Computed values

gaseous n-C4F9, name: nonafluorobutyl radical by B2GP-PLYP-D3(BJ)//ωB97X-D3(BJ) → adiabatic ionization energy 9.01 eV, adiabatic electron affinity 2.01 eV
gaseous CuI, name: copper monoiodide by B2GP-PLYP-D3(BJ)//ωB97X-D3(BJ) (remark: not checked against measurements; includes a large, rough spin-orbit shift) → adiabatic ionization energy 8.79 eV
gaseous PH(NEtMe), name: (ethylmethylamido)hydridophosphorus by ωB97M-V//ωB97X-D3(BJ) (remark: not checked against measurements) → adiabatic ionization energy 6.53 eV
gaseous AlFCl2, name: dichlorofluoroaluminium by r2SCAN-D4//ωB97X-D3(BJ) → adiabatic ionization energy 11.39 eV
gaseous Cu(allyl)2, name: bis(allyl)copper by ωB97M-V//ωB97X-D3(BJ) (remark: not checked against measurements) → adiabatic ionization energy 5.83 eV, vertical electron affinity 0.69 eV, adiabatic electron affinity (the anion is rearranged) 1.98 eV, anion vertical detachment energy (the anion is rearranged) 2.94 eV
gaseous BMeBr, name: bromo(methyl)boron by PBE0-D3(BJ)//ωB97X-D3(BJ) → adiabatic ionization energy 6.70 eV
gaseous VO(OMe), name: methoxooxovanadium by B2GP-PLYP-D3(BJ)//ωB97X-D3(BJ) (remark: not checked against measurements) → adiabatic ionization energy 7.35 eV, vertical electron affinity 1.02 eV, adiabatic electron affinity 1.19 eV, anion vertical detachment energy 1.26 eV
gaseous nBuOH, name: 1-butanol by ωB97M-V//ωB97X-D3(BJ) (remark: not checked against measurements) → adiabatic ionization energy (the cation is rearranged) 9.41 eV
gaseous C5F12, name: perfluoropentane by r2SCAN-D4//ωB97X-D3(BJ) → adiabatic ionization energy 11.04 eV
gaseous LaBr3, name: lanthanum tribromide by CCSD(T)//ωB97X-D3(BJ) (remark: not checked against measurements) → adiabatic ionization energy 9.55 eV, vertical electron affinity 1.56 eV, adiabatic electron affinity 1.71 eV, anion vertical detachment energy 1.77 eV
gaseous GeH2I2, name: diiodogermane by PBE0-D3(BJ)//ωB97X-D3(BJ) (remark: not checked against measurements) → adiabatic ionization energy (the cation is rearranged) 9.04 eV, adiabatic electron affinity 1.63 eV
gaseous AlH2(NiPr2), name: (diisopropylamido)dihydridoaluminium by ωB97M-V//ωB97X-D3(BJ) (remark: not checked against measurements) → adiabatic ionization energy 7.58 eV
gaseous SiH2Br2, name: dibromosilane by PBE0-D3(BJ)//ωB97X-D3(BJ) → adiabatic ionization energy 10.16 eV
gaseous SbH2(OiPr), name: dihydrido(isopropoxo)antimony by B2GP-PLYP-D3(BJ)//ωB97X-D3(BJ) (remark: not checked against measurements; the ion is at best metastable) → adiabatic ionization energy 8.69 eV
gaseous Se(tBu), name: (tert-butyl)selenium by ωB97M-V//ωB97X-D3(BJ) (remark: not checked against measurements) → adiabatic ionization energy 8.40 eV
gaseous c-C5F8, name: octafluorocyclopentene by r2SCAN-D4//ωB97X-D3(BJ) → adiabatic ionization energy 10.70 eV
gaseous IrOI2, name: diiodooxoiridium by B2GP-PLYP-D3(BJ)//ωB97X-D3(BJ) (remark: not checked against measurements; a ground state's spin is unsure) → adiabatic ionization energy 8.48 eV
gaseous AcOEt, name: ethyl acetate by r2SCAN-D4//ωB97X-D3(BJ) → adiabatic ionization energy 9.58 eV
gaseous PH2Et, name: ethylphosphine by r2SCAN-D4//ωB97X-D3(BJ) (remark: not checked against measurements) → adiabatic ionization energy 8.59 eV
gaseous Co(NO), name: nitrosylcobalt by CCSD(T)//ωB97X-D3(BJ) (remark: not checked against measurements; a ground state's spin is unsure; lacks the spin-orbit correction) → adiabatic ionization energy 6.97 eV, adiabatic electron affinity 1.39 eV
gaseous Zn(OiPr), name: isopropoxozinc by PBE0-D3(BJ)//ωB97X-D3(BJ) (remark: not checked against measurements; the ion is at best metastable) → adiabatic ionization energy 8.04 eV
gaseous Ti(tBu)Cl3, name: (tert-butyl)trichlorotitanium by PBE0-D3(BJ)//ωB97X-D3(BJ) (remark: not checked against measurements; the ion is at best metastable) → adiabatic ionization energy 8.32 eV
gaseous CH2BrCH2 by ωB97M-V//ωB97X-D3(BJ) (remark: not checked against measurements) → adiabatic ionization energy (the cation is rearranged) 7.58 eV
gaseous Ga(NMe2)2, name: bis(dimethylamido)gallium by B2GP-PLYP-D3(BJ)//ωB97X-D3(BJ) (remark: not checked against measurements) → adiabatic ionization energy 6.13 eV, vertical electron affinity 1.03 eV, adiabatic electron affinity 1.57 eV, anion vertical detachment energy 1.90 eV
gaseous BMe(SMe), name: (methanethiolato)(methyl)boron by ωB97M-V//ωB97X-D3(BJ) (remark: not checked against measurements) → adiabatic ionization energy 6.23 eV
gaseous NClBr2, name: dibromochloroamine by B2GP-PLYP-D3(BJ)//ωB97X-D3(BJ) (remark: not checked against measurements) → adiabatic ionization energy 9.17 eV, vertical electron affinity 1.51 eV, adiabatic electron affinity 2.47 eV, anion vertical detachment energy 3.40 eV
gaseous BMe2(NH2), name: aminodimethylborane by B2GP-PLYP-D3(BJ)//ωB97X-D3(BJ) (remark: not checked against measurements) → adiabatic ionization energy 9.67 eV
gaseous CoF2(NH2), name: amidodifluorocobalt by PBE0-D3(BJ)//ωB97X-D3(BJ) (remark: not checked against measurements; a ground state's spin is unsure) → adiabatic ionization energy 10.01 eV
gaseous Ga(NEt2), name: (diethylamido)gallium by ωB97M-V//ωB97X-D3(BJ) (remark: not checked against measurements) → adiabatic ionization energy 7.20 eV
gaseous AlEtCl, name: chloro(ethyl)aluminium by ωB97M-V//ωB97X-D3(BJ) → adiabatic ionization energy 6.73 eV
gaseous TiF3(CO), name: carbonyltrifluorotitanium by ωB97M-V//ωB97X-D3(BJ) (remark: not checked against measurements) → adiabatic ionization energy 8.30 eV
gaseous IrO2Cl, name: chlorodioxoiridium by r2SCAN-D4//ωB97X-D3(BJ) (remark: not checked against measurements) → adiabatic ionization energy 10.07 eV, vertical electron affinity 2.03 eV, adiabatic electron affinity 2.55 eV, anion vertical detachment energy 2.75 eV